| compound | symmetry | system | functional | cubic forces at classical thermal displacements percent of harmonic | four phonon percent of heat carrying phonons scattering | tunnelling percent of conductivity |
|---|---|---|---|---|---|---|
| MgMnInO4 | P4122 | at 600 K | r²SCAN+U | 23 | 7 | 13 |
| ordered ZnTe₀.₇₅Se₀.₂₅ | P4̄3m, #215 | temp. 600 K | r²SCAN+rVV10 | 29 | 28 | 3 |
| ordered Cd₀.₂₅Zn₀.₇₅Te | P4̄3m, #215 | temp. 300 K | r²SCAN+rVV10 | 22 | 22 | 2 |
| langasite-type La₃Ga₅HfO₁₄ | - | temp. 300 K | r2SCAN | 16 | 18 | 38 |
| ordered GaSb₀.₅P₀.₅ | I4̄2d, #122 | temp. 300 K | r2SCAN | 17 | 13 | 0.00 |
| graphite (C) | P6₃/mmc, #194 | temp. 300 K | r²SCAN+rVV10 | 8 | 3 | 0.00 |
| BaTi₄(PO₄)₆ | R3̄, #148 | temp. 600 K | r2SCAN | 18 | 30 | 64 |
| LaCrS₃ | Pnma, #62 | temp. 300 K | r2SCAN | 15 | 4 | 3 |
| YBiO₄ | P2₁/c, #14 | temp. 600 K | r2SCAN | 21 | 19 | 34 |
| MgTaNbO₆ | P2₁2₁2, #18 | temp. 300 K | r2SCAN | 14 | 3 | 9 |
| EuPS3 | P21/c | at 600 K | r2SCAN | 24 | 12 | 18 |
| Li₄TaN₃ | Ibca, #73 | temp. 300 K | r2SCAN | 17 | 5 | 9 |